Calculated properties

Cu2SiTe4 (I-42m); WC; density of states within about 0.4 eV of the Fermi energy 0.562 states/eV per atom
Ni$_{3}$GeSi$_{2}$ (#11), neutral germanium-on-nickel antisite defect (Ge$_\text{Ni}$) (next to 2 Ge, 4 Ni and 4 Si), supercell of 24 atoms; r2SCAN; mean outward displacement of first-shell atoms from the defect site 0.092 Å; maximum change in position of a host atom 0.288 Å
delta-Pd2Al3 (P-3m1); PBEsol; density of states within about 0.4 eV of the Fermi energy 0.238 states/eV per atom
TiSiC$_{2}$(100) slab (#115), film 11.1 angstroms in thickness; r2SCAN; average distance from each atom to its closest neighbor 1.907 Å; geometric slab thickness excluding atomic radii 9.720 Å; minimum nearest-neighbour distance 1.807 Å
iridium monoboride, film with its surfaces parallel to the (100) planes, thickness: approx. 8 Å; HSE03; computed E$_{g}$ 0.0 eV
InGa$_{3}$Se$_{4}$ (#8), 2D slab, 1L; HISS; computed E$_{g}$ 3.0 eV
PbBi3Fe3TiO12 (P1), neutral O vacancy (site 10 of 12), 40-atom cell; HSE06 (remark: not the ground state; doubtful); computed widest gap in the density of states around E$_{F}$ 1.024 eV
Sc$_{2}$Sb$_{2}$Se$_{3}$Te$_{3}$ (#8); PET-OMAD-S+D3(BJ) (machine-learned potential); lowest optical phonon frequency at Γ (imaginary shown as negative) 51.26 1/cm
CuSO4 (P21/m), sheet, 3 layers; r²SCAN+D3(BJ) (remark: not the ground state); net magnetization 0.2 Bohr magnetons per atom
InGa$_{2}$P$_{3}$ (#3), neutral oxygen at an interstitial site (O$_\text{i}$), relative to the pure elements, supercell of 24 atoms; MACE-MPA-0 (machine-learned potential); E$_{form}$ -1.5 eV
Cd$_{2}$HgTe$_{3}$(010) slab (#9), film 13.8 angstroms in thickness; r2SCAN; electron affinity χ 4.2 eV
BrI (#63); vdW-DF; hole effective mass (harmonic mean over directions) 1.801 m₀; polycrystalline shear modulus in the Voigt-Reuss-Hill approximation 3.66 GPa; E$_{VRH}$ 9.40 GPa; Poisson's ratio (Voigt–Reuss–Hill average) 0.285